Computed values

| compound | symmetry | system | functional | remark | result |
|---|---|---|---|---|---|
| Li3VF6 | C2/c | neutral V-on-Li antisite (site 5 of 5), 60-atom cell, from the pure elements | r2SCAN | - | energy of formation 1.82 eV |
| Ni3GeSe4 | I-42m | (100) surface, 5.4 Å film | vdW-DF-cx | doubtful: it includes the strain energy of another functional's geometry | surface energy per unit area 0.59 J/m2 |
| Mn3P | I-4 | (100) surface, 8.8 Å film | r2SCAN | doubtful | surface energy per unit area 1.54 J/m2 |
| Zr3PdCu2Al3 | P31m | neutral antisite copper on the aluminum sublattice (Cu_Al), vs. pure elements, 27 atoms/cell | r2SCAN+rVV10 | - | energy of formation 1.35 eV |